Calculated properties

zincite (ZnO), silver atom occupying a zinc lattice site adjacent to a lithium atom occupying a zinc lattice site, charge -1, spin 1/2, about Cs symmetry, nucleus: Ag with 4 O at 2.02 to 2.31 Å, part of the defect and with the most spin / PBEsol on HSE06 geometries (remark: transition-metal guests' couplings missed their lab check; the orbital term is left out, and may be large) / a_iso(¹⁰⁷Ag): -48.0 MHz / ¹⁰⁷Ag dipolar hyperfine coupling T (A∥ = a_iso + 2T): -19.9 MHz
clean (100) surface of TiN, surface N atom (bonded to 5 Ti, and to Hf of the adsorbate; 0.2 Å above the adsorbate-free surface's top heavy atom) beside intact adsorbed Hf(NEtMe)4, adsorption density 0.56 nm⁻² / r2SCAN+rVV10 / shortest N-Ti bond distance: 2.14 Å / longest N–Ti bond length: 2.21 Å / surface–adsorbate N–Hf bond length: 2.29 Å
3C-SiC (F-43m), magnesium atom occupying a silicon lattice site, 3C polytype, charge 0, spin 1, about C3v symmetry, nucleus: Mg with 4 C at 2.04 to 2.14 Å, part of the defect, 2.13 Å from the atom with the most spin / DD-PBE0 on HSE06 geometries / ²⁵Mg NQCC: -16.8 MHz / spin-up minus spin-down electron count in the atom's Voronoi cell: 0.098 electrons
interstitial O near the interface of SiO2 on 4H-SiC(1-100), 4.7 Å into the amorphous SiO2 from interface 2, bonded to 1 O + 1 Si at charge 0, bonded to 2 Si at charge -2 / hybrid DFT (HSE06) (remark: one site in one model; this method missed its lab check; includes rebonding) / offset ΔQ of the potential energy minima in the configuration coordinate diagram, 0/-1: 14.5 amu^½ Å
m-ZrO2, sulfur atom occupying an oxygen lattice site, charge -1, spin 1/2, on the O site with 3 Zr at a mean 2.09 Å, about C1 symmetry, nucleus: Zr with 7 O at 2.03 to 2.32 Å, 4.0 Å from the atom with the most spin / DD-PBE0 on HSE06 geometries (remark: hardly checked against measurements for such a metal; the orbital term is left out, and may be large; the isotropic part lacks core polarization) / Zr-91 spin-dipolar hyperfine constant A_dip (A∥ = A_iso + 2A_dip): 0.92 MHz
clean Ru(0001) surface, band of the skeletal bend at N bonded to two C and two Ru (mixed with the antisymmetric Ru-N stretch of N bonded to two C and two Ru; skeletal bend at Ru bonded to N and 9 Ru; the lower in wavenumber of 2 such; one mode per cell) at the reacting site after the step Ti(NMe2)4 → Ti(NMe2)3* + NMe2*, cell covering 1.0 square nanometres / r2SCAN+rVV10 (remark: such values missed their lab check in r2SCAN+rVV10; the product may have lower forms) / vibrational frequency in the harmonic approximation: 410 cm⁻¹ / harmonic band position after H → D exchange: 364 cm⁻¹
amorphous Ga2O3, O atom (bonded to 3 Ga at 1.86 to 1.90 Å) (the 3rd highest in coupling of 4 such), defect-free, quenched sample 7 / DFT (r2SCAN) (remark: such values missed their lab check; a learned potential made the glass) / ¹⁷O NMR quadrupolar coupling parameter C_Q: 5.93 MHz / quadrupolar asymmetry parameter ηQ: 0.34
amorphous Ga-Zn-O with Ga:Zn = 1:5, Zn atom (bonded to 4 O; 2.83 Å from the defect) at interstitial H (charge -1; as a hydroxyl; nearest metals Zn at 2.4 Å, Zn at 2.5 Å, Zn at 2.6 Å, Zn at 2.6 Å and Zn at 2.8 Å) / DFT (r2SCAN) (remark: such values missed their lab check; a learned potential made the glass; it may ionize in a larger cell; metals trap two of the electrons, and in HSE06 such forms are almost never as stable as charge +1; includes a lasting rearrangement of the glass) / ⁶⁷Zn quadrupolar coupling constant C_Q: -27.0 MHz / quadrupolar asymmetry parameter ηQ: 0.44
ordered Hf0.5Zr0.5O2 (Pc), magnesium atom occupying a hafnium lattice site adjacent to a silicon atom occupying a hafnium lattice site, polar orthorhombic phase, Hf and Zr in alternate (001) planes, charge -1, spin 1/2, about C1 symmetry, nucleus: O with 1 Hf at 2.04 Å, 1 Zr at 2.15 Å and 1 O at 2.34 Å, with the most spin / PBEsol on HSE06 geometries (remark: this charge is never the stable one) / Fermi contact hyperfine coupling a_iso of ¹⁷O: -23.2 MHz / ¹⁷O anisotropic hfi parameter (A∥ − a)/2: -89.6 MHz / ¹⁷O NQCC: -9.09 MHz / spin-up minus spin-down electron count in the atom's Voronoi cell: 0.589 electrons
decomposition of adsorbed Al(N(CH3)2)F to adsorbed AlF and N(CH3)2 on the Al/Ru termination of RuAl(110) / harmonic transition-state theory on optB88-vdW//rev-vdW-DF2 (remark: the same calculation in rev-vdW-DF2 missed its lab check on barriers) / log10 k_fwd (s⁻¹) at 200 °C: 7.5 / log10 k_fwd (s⁻¹) at 300 °C: 8.3 / log10 k_fwd (s⁻¹) at 400 °C: 8.9 / log10 of the backward rate constant in site⁻¹ s⁻¹ at 300 °C and unit coverages: 10.7
w-AlN, scandium atom occupying an aluminum lattice site adjacent to an yttrium atom occupying an aluminum lattice site, lowest-energy structure taken separately for each charge / hybrid DFT (HSE06) (remark: the pair may not be bound; not checked against measurements) / thermodynamic transition level ε(+1/0) relative to the valence band maximum at a hydrostatic volumetric strain of -1.5%: 0.107 eV / thermodynamic transition level ε(+1/0) relative to the valence band maximum at a hydrostatic volumetric strain of +1.5%: 0.097 eV / defect level E(+1/0) − Ev, (001) biaxial strain of -2%: 0.304 eV / CTL (+1/0) from the valence band edge at -1% strain, [100] uniaxial loading, most favourable orientation: 0.150 eV / CTL (+1/0) from the valence band edge at +1% strain, [100] uniaxial loading, most favourable orientation: 0.073 eV
YAl3N4 (Cm), lithium atom occupying an aluminum lattice site, alloy with ordered site occupancy, 2a crystallographic site with 4 adjacent nitrogen atoms, 1.95 Å away on average / DD-RSH-CAM (remark: this charge state isn't settled) / d_min(Li–N), q = -2: 2.01 Å / off-center displacement of Li (charge state -2): 0.04 Å
SiO2 (P4_12_12), α-cristobalite structure, tension along [100] under uniaxial stress / DFT (r2SCAN) / lateral strain normal to both the tensile axis and [010] at 32.5% elongation: -17.3 % / lateral strain normal to both the tensile axis and [010] at 35% elongation: -19.1 % / lateral strain normal to both the tensile axis and [010] at 36.7% elongation: -20.1 % / lateral strain normal to both the tensile axis and [010] at 37.1% elongation: -20.3 % / lateral strain normal to both the tensile axis and [010] at 37.5% elongation: -20.5 % / lateral strain normal to both the tensile axis and [010] at 38.1% elongation: -20.5 %
Ca/Ge co-doped rocksalt GaN with 12.5% Ca and 12.5% Ge on the cation sites, stress-free, Ga36Ca6Ge6N48 SQS supercell, one configuration / r2SCAN+rVV10 (remark: this method missed its lab check) / energy relative to the wurtzite-type (B4) structure: 644.9 meV per formula unit
HfC (Fm-3m), interstitial zinc / optB86b-vdW on r2SCAN geometries (remark: not checked against measurements) / dissolution energy of Zn, referenced to bulk Zn: 6.44 eV
InGaZnO4 with an amorphous structure, In atom (bonded to 6 O; 3.78 Å from the defect) at an O vacancy holding one H (charge -1; as H on metal; the missing O was bonded to 2 Ga and 1 Zn; nearest metals Ga at 1.5 Å, Ga at 1.5 Å, Zn at 2.0 Å, Zn at 3.8 Å and In at 3.8 Å) / HSE06 on r2SCAN geometries (remark: such values missed their lab check, which had only other elements; a learned potential made the glass; metals trap two of the electrons, and in HSE06 such forms are almost never as stable as charge +1; the sign means little, as η is near 1) / C_Q (e²qQ/h) of ¹¹⁵In: -244 MHz
polar orthorhombic (Pca21) Hf0.75Zr0.25O2 with uncompensated vacancies on 6.25% of the O sites, stress-free, one quasi-random Hf24Zr8O60 cell, uniform polarization reversal with oxygen crossing the cation planes, through Pbcm / r2SCAN+rVV10 (remark: not checked against measurements) / ΔEsw (switching barrier): 120.4 meV per formula unit / relative energy of the reversed state (initial state = 0, dopants not redistributed): 8.8 meV per formula unit / ferroelectric polarization Ps along c, half of the total reversal 2P_s: 64.8 μC/cm2
Cl-covered Si0.5Ge0.5(100) surface (2×1, 1 Cl on each dimer atom), etch step (*Ge)(*Si)GeCl2 + HCl(g) → (*Ge)GeCl3 + *SiH (HCl breaking the Ge-Si back bond; once the site has reacted with 1 HCl), at the Ge whose 2.41 Å bond ruptures, initially bound to Cl at 2.17 and 2.18 Å, Si at 2.41 Å and Ge at 2.45 Å, lateral cell area 1.22 nm² / transition-state theory on HSE06-D3(BJ)//r2SCAN+rVV10 (remark: r2SCAN+rVV10 missed its lab check on barriers; a lower path may exist; includes the strain of a crowded layer; one random arrangement of the alloy) / log₁₀ of the barrier-crossing rate (s⁻¹ per free site) from the gas phase at 25 °C and 1 Torr: -26.4 / log₁₀ of the barrier-crossing rate (s⁻¹ per free site) from the gas phase at 250 °C and 1 Torr: -14.0 / log₁₀ of the barrier-crossing rate (s⁻¹ per free site) from the gas phase at 600 °C and 1 Torr: -7.2 / log10 of the elementary-step rate constant in s⁻¹ from the adsorbed state at T = 25 °C: -20.3 / log10 of the elementary-step rate constant in s⁻¹ from the adsorbed state at T = 250 °C: -6.8
the aqueous cleavage of the Al-N bond of Al(NH2)2(NH3)-NHAl(NH2)2(NH3) (a cluster model of AlN) by water, 3 further explicit waters, in pure water, hydrolysis / ωB97M-V/SMD//B3LYP-D4 (remark: this method missed its lab check; the change with temperature is unreliable; the metal has fewer neighbors than in many solids, so may react far more easily than its film; the metal may hold too few waters; ωB97M-V's barriers on metals are below measured ones; forms with a further bridge, which can be much lower, were left out) / Δ‡G at 80 °C (greatest increase from the reactants or any preceding local minimum): 33.1 kJ mol⁻¹ / log10 of the per-bond transition state theory rate in s⁻¹ at 80 °C in pure H2O: 8.0 / Δ‡G at 160 °C (greatest increase from the reactants or any preceding local minimum): 33.2 kJ mol⁻¹ / log10 of the per-bond transition state theory rate in s⁻¹ at 160 °C in pure H2O: 8.9
amorphous 1:2:1 indium-gallium-zinc oxide, Ga atom (bonded to 4 O; 3.28 Å from the defect) at an O vacancy holding one H (charge +1; as H on metal; the missing O was bonded to 1 In and 2 Ga; nearest metals Ga at 1.7 Å, In at 2.7 Å, Ga at 2.9 Å, Ga at 3.0 Å and Zn at 3.1 Å) / DFT (r2SCAN) (remark: not checked against measurements; a learned potential made the glass; without the cell's charged background, about 0.2 eV higher per unit of positive charge; with the core hole its sign may differ) / ΔEB(Ga 1s, initial state) with respect to the pristine-film Ga average: 0.52 eV / change in the atom's initial-state Ga 1s binding energy on introducing the defect: -0.10 eV
(2×1)-reconstructed Ge(100) carrying one Br on every dimer atom, etch step (*Ge)2(*GeBr)GeBr + Br(g) → Ge-Br-Ge, with the radical bridging the two atoms whose bond has parted (Br• breaking the Ge-Ge dimer bond), simulation cell with a 1.28 nm² cross-section parallel to the surface / HSE06-D3(BJ)//r2SCAN+rVV10 with a ωB97M-V cluster correction (remark: not checked against measurements; its electronic state is in doubt; without the halogen atom's spin-orbit coupling) / E_ads before reaction (negative = bound): -0.19 eV
Zn hopping along the Rh/TiN coincidence interface (Rh(111) ∥ TiN(111), N-terminated), 16:13 lattice match, 13.9° rotation, strains of -0.4% and -0.4% in TiN / RPBE (remark: the same calculation in r2SCAN missed its lab check; an idealized interface) / Zn–V pair migration energy along [-101] (Rh sites): 1.42 eV / Zn–V pair migration energy along [1-21] (Rh sites): 1.42 eV
amorphous In-Ga-Zn oxide (In:Ga:Zn = 1:4:1), Ga atom (bonded to 4 O and 1 H; to 4 O without the defect; 1.92 Å from the defect) at an O vacancy holding one H (charge -1; as H on metal; the missing O was bonded to 1 In and 2 Ga; nearest metals In at 1.8 Å, Ga at 1.8 Å, Ga at 2.4 Å, Ga at 3.2 Å and Ga at 3.3 Å) / DFT (r2SCAN) (remark: such values missed their lab check; a learned potential made the glass; metals trap two of the electrons, and in HSE06 such forms are almost never as stable as charge +1) / ⁷¹Ga quadrupole coupling C_Q (eQV_zz/h): -14.0 MHz / quadrupolar asymmetry parameter ηQ: 0.64
NbSi2 (P6222), Cr on Si's site / PBEsol on r2SCAN geometries (remark: not checked against measurements) / defect formation energy of dissolved Cr, chemical potentials fixed by bulk Cr and bulk Si: 2.33 eV
a parallel bilayer of H-WTe2 on HfS2 in AbC AbA stacking, sites lettered from the bottom, anions in capitals, strained to a common lattice / optB86b-vdW (remark: not checked against measurements; rough, as the gap is nearly or fully closed) / VBM energy with the top-side vacuum level set to zero: -4.897 eV / E_CBM w.r.t. the vacuum above the top surface: -4.903 eV
cubic GaP, rhodium atom occupying a gallium lattice site / G₀W₀@r2SCAN + r2SCAN relaxation energies (remark: less sure for a partly filled d or f shell; not converged with the cell's size; not checked against measurements) / (+/0) donor level above the valence band: 0.67 eV / (0/-) acceptor level above the valence band: 1.35 eV
BP (F-43m), Ga on B's site at the coherent twin boundary on (111), a rotation twin, charge 0 / r2SCAN (VASP) / gallium Bader net charge at the nearest site to the fault plane: 0.7 e / minimum Ga–P separation for the site nearest the fault plane: 2.196 Å / distance of the Ga atom from its nominal position when occupying the site nearest the fault plane: 0.01 Å / gallium Bader net charge away from the fault (bulk-like site): 0.8 e / distance from Ga to its nearest P neighbor in the bulk-like region far from the fault: 2.194 Å / off-site shift Δr(Ga) at a site remote from the fault: 0.00 Å
amorphous In-Zn-O with In:Zn = 5:1, O atom (bonded to 3 In; 3.79 Å from the defect) at an O vacancy with one H 3.7 Å away (charge -1; as H on metal; the missing O was bonded to 3 In; the metals nearest to the vacant site are In at 1.9 Å, In at 2.0 Å, In at 2.4 Å, In at 2.7 Å and Zn at 4.0 Å) / LAK on r2SCAN geometries (remark: such values missed their lab check; a learned potential made the glass; the structure isn't a minimum in HSE06; it may ionize in a larger cell; metals trap two of the electrons, and in HSE06 such forms are almost never as stable as charge +1) / ¹⁷O NMR quadrupolar coupling parameter C_Q: 7.01 MHz
H/Si(100)-(2×1) at 1 ML coverage (one H on each dimerized Si), band of the antisymmetric B-H stretch of BH2 bonded to B (one mode per cell) at the reacting site after the step Si-H* + B2H6 → Si-B2H5* + H2, cell covering 1.2 square nanometres / rev-vdW-DF2 (remark: the product may have lower forms) / mean internuclear distance r of the bonds taking part in the stretch: 1.197 Å
monoclinic P21/c Hf0.75Zr0.25O2 with 12.5% cation-site Gd doping and 3.12% of O sites vacant for charge compensation, stress-free, Hf21Zr7Gd4O62 SQS supercell, one configuration / r2SCAN+rVV10 / mean net Bader charge of Gd: 2.20 e / mean net Bader charge of Hf: 2.71 e / mean net Bader charge of Zr: 2.67 e / mean net Bader charge of O: -1.36 e
amorphous-phase TiSi2O6, one triplet O2 molecule, at one cell's bottleneck, in a ring of 1 Ti, 7 Si and 8 O atoms, centred 1.69 Å from the nearest atom of the undisturbed glass, closest contact O to O 2.51 Å, at the transition state / r2SCAN+rVV10 (remark: a learned potential made the glass; the search can miss sites where the gas takes an electron or reacts) / highest harmonic frequency of the guest (host atoms fixed): 1610 cm⁻¹ / 2nd highest harmonic frequency of the guest (host atoms fixed): 260 cm⁻¹ / 3rd highest harmonic vibrational wavenumber of the guest in the rigid glass: 230 cm⁻¹ / 4th highest harmonic vibrational wavenumber of the guest in the rigid glass: 210 cm⁻¹ / 5th highest harmonic vibrational wavenumber of the guest in the rigid glass: 170 cm⁻¹
amorphous In-Ga-O with In:Ga = 1:2, Ga atom (bonded to 4 O; 2.40 Å from the defect) at interstitial H (charge -1; as a hydroxyl; nearest metals Ga at 2.4 Å, Ga at 2.4 Å, Ga at 2.5 Å, Ga at 2.7 Å and In at 2.9 Å) / DFT (r2SCAN) (remark: not checked against measurements; a learned potential made the glass; metals trap two of the electrons, and in HSE06 such forms are almost never as stable as charge +1; includes a lasting rearrangement of the glass; without the cell's charged background, about 0.2 eV higher per unit of positive charge; with the core hole its sign may differ) / ΔEB(Ga 1s, initial state) with respect to the pristine-film Ga average: 0.68 eV / change in the atom's initial-state Ga 1s binding energy on introducing the defect: 0.31 eV